Calculated properties

scheelite-type BaO4W (I41/a) by rev-vdW-DF2 → E_form -2.81 eV/atom; vs experiment: formation enthalpy -1634 kJ/mol (tetragonal)